interstitial Mn in OSG (SiCOH) (a quarter of bridging linkages CH₂), charge +2, Fermi level at mid-gap, mean over cells' lowest sites
functional: HSE06 on r2SCAN geometries
remark: not checked against measurements; the glass is a bond-switching model
formation energy with μ_Mn set to the energy of an isolated Mn atom: 0.07 eV

a-In–Ga–Zn–O with cation ratio In:Ga:Zn = 3:2:1, O atom (bonded to 3 In and 1 Ga; 3.99 Å from the defect) at interstitial H (charge +1; as a hydroxyl; nearest metals Ga at 2.3 Å, Zn at 2.5 Å, Ga at 2.7 Å, In at 2.7 Å and Ga at 3.0 Å)
functional: DFT-r2SCAN
remark: not checked against measurements; a learned potential made the glass; without the cell's charged background, about 0.2 eV higher per unit of positive charge; with the core hole its sign may differ
initial-state contribution to the O 1s binding energy shift from the average over O atoms in the defect-free film: 0.40 eV
initial-state O 1s core-level binding energy shift relative to the same atom in the defect-free structure: 0.15 eV